compound	space group	system	theory	remark	result
Ga<sub>2</sub>TaTi<sub>3</sub>C<sub>2</sub>	P3m1	N substituting for C (NC) (next to 6 Ti), 1/8 substitution	DFT-HSE06	-	density of states N(E) averaged over approximately E<sub>F</sub> ± 0.4 eV 0.227 states/eV per atom
Al<sub>3</sub>Cu<sub>2</sub>	P-3m1	Fe substituting for Cu (FeCu), 1/12 substitution	DFT-r2SCAN	-	density of states N(E) averaged over approximately E<sub>F</sub> ± 0.4 eV 0.248 states/eV per atom
Y3Zn2Ga4	C2/m	Zr substituting for Y (site 2 of 2), 1 in 9	DFT-PBEsol	-	density of states N(E) averaged over approximately E<sub>F</sub> ± 0.4 eV 0.485 states/eV per atom
corundum-type V2O3	R-3c	Mg substituting for V, 6.25% Mg	r2SCAN+D3(BJ)-ATM	-	density of states N(E) averaged over approximately E<sub>F</sub> ± 0.4 eV 0.431 states/eV per atom; spin polarisation in the vicinity of the Fermi level 99.14 %; total spin moment per cell 29 μB; largest on-site spin moment 1.685 μB
GaMnGe	P4/nmm	Al substituting for Ga (AlGa), 1/8 substitution	r2SCAN+rVV10	-	density of states N(E) averaged over approximately E<sub>F</sub> ± 0.4 eV 0.431 states/eV per atom; spin polarisation in the vicinity of the Fermi level 19.01 %; total spin moment per cell 19.92 μB; largest on-site spin moment 2.840 μB
YPdTl	P31m	-	r2SCAN+D3(BJ)-ATM	-	density of states N(E) averaged over approximately E<sub>F</sub> ± 0.4 eV 0.576 states/eV per atom
Hf3Cu4Si2	P-62m	Ag substituting for Cu (12-fold site), 1 in 12	DFT-HSE06	-	density of states N(E) averaged over approximately E<sub>F</sub> ± 0.4 eV 0.262 states/eV per atom
GaPt<sub>5</sub>As	P4/mmm	Sn substituting for As (SnAs), 1/4 substitution	WC	-	density of states N(E) averaged over approximately E<sub>F</sub> ± 0.4 eV 0.322 states/eV per atom
Ta3Nb2C2N3	P3m1	-	SOGGA11	-	density of states N(E) averaged over approximately E<sub>F</sub> ± 0.4 eV 0.448 states/eV per atom
CoFe<sub>3</sub>Mn<sub>2</sub>	P3m1	Ru substituting for Co (RuCo), 1/6 substitution	DFT-r2SCAN	-	density of states N(E) averaged over approximately E<sub>F</sub> ± 0.4 eV 0.925 states/eV per atom; spin polarisation in the vicinity of the Fermi level 32.92 %; total spin moment per cell 71.65 μB; largest on-site spin moment 2.636 μB
Ga4Al4N7As	Cm	Zn substituting for Al (site 1 of 4), 1 in 8	r2SCAN+SOC	-	density of states N(E) averaged over approximately E<sub>F</sub> ± 0.4 eV 0.017 states/eV per atom
TiZrSe<sub>4</sub>	P2/m	Sb substituting for Se (SbSe) (next to 2 Ti and 1 Zr), 1/16 substitution	GFN1-xTB (tight binding)	doubtful: it relaxed to a cell whose proportions differ from the given one's by over 8%	density of states N(E) averaged over approximately E<sub>F</sub> ± 0.4 eV 1.288 states/eV per atom